* orthorhombic CaYCuTe3 (Cmcm, No. 63): r²SCAN+rVV10 NN Cu–Te separation 2.62 Å, NN Y–Te separation 3.05 Å, NN Ca–Te separation 3.22 Å